DFT results

| Formula | Symmetry | Case | Method | Calculated band gap [eV] |
|---|---|---|---|---|
| CsSrCl3 | P1 | +1.5% shear strain between [100] and [010] | GGA-PBE | 4.99 |
| CuNbO7Se2 | Cmcm, No. 63 | - | r2SCAN+D3(BJ) | 0.30 |
| GeN4O2Si2Zr | P1, No. 1 | - | HSE | 4.66 |
| ZrTiGe2 | R-3m | - | rev-vdW-DF2 | 0.00 |